DFT results

Q: What does r2SCAN give for a Ga atom (with a share of the trapped electrons; neighbours O at 1.83, 1.87 and 1.92 Å; nearest metal Zn at 2.48 Å; 1.68 Å from the defect) at an O vacancy (charge 0; the missing O was bonded to 1 Ga and 2 Zn; nearest metals Zn at 1.4 Å, Ga at 1.7 Å, Zn at 1.9 Å, Ga at 3.1 Å and Ga at 3.4 Å) in gallium zinc oxide (amorphous, 1 Ga per 1 Zn) (remark: such values missed their lab check; a learned potential made the glass)?
A: The NQCC C_Q for Ga-71 is -14.0 MHz and the asymmetry parameter of the nuclear quadrupole interaction is 0.82.

Task: estimate the HSE06 on r2SCAN geometries result for a Ga atom (bonded to 4 O at 1.79 to 1.92 Å) in amorphous Ga2O3 (defect-free, quenched sample 7) (remark: such values missed their lab check; a learned potential made the glass).
Answer: NQCC C_Q for Ga-71 -19.9 MHz